Calculated properties

| Formula | Symmetry | Theory | Result |
|---|---|---|---|
| NiScF5 | C2/c | HSE | computed minimum vertical gap between the valence and conduction bands 6.37 eV |
| VInMgS4 | Imma | HSE | computed minimum vertical gap between the valence and conduction bands 1.75 eV |
| PdTl2Br2Cl2 | Cmmm | HSE | computed minimum vertical gap between the valence and conduction bands 2.24 eV; computed E_gap with SO coupling 1.56 eV; computed minimum direct band gap with spin-orbit coupling 2.21 eV |
| TlCeCoS3 | P21/m | HSE | computed minimum vertical gap between the valence and conduction bands 1.55 eV |